| Compound | Case | Functional | Remark | ETS relative to the gas-phase reactant [eV] |
|---|---|---|---|---|
| reaction Ru(Me-amd)2(CO)2* → Ru(CH3NC(CH3)NCH2)(Me-amd)(CO)2* + H* on Ru(0001) precovered with 23.9 B per nm² | 1.59 nm² cell, Me-amd: N,N'-dimethylacetamidinate | r2SCAN+rVV10//rev-vdW-DF2 | the same calculation in rev-vdW-DF2 missed its lab check on clean surfaces' barriers; the saddle has no imaginary mode on a rigid slab; the surface itself rearranges; the search may have missed a lower arrangement of the layer | -2.30 |